gaseous MgH2, name: magnesium dihydride by ωB97X-D3(BJ) → central atom–ligand distance d(Mg–H) 1.703 angstrom, ∠H–Mg–H 180 °
gaseous MgH(NHMe)⁻, doublet, anion of: hydrido(methylamido)magnesium by ωB97X-D3(BJ) → central atom–ligand distance d(Mg–H) 1.786 angstrom, Mg–N interatomic distance 1.959 angstrom, H–Mg–N interatomic angle 121 °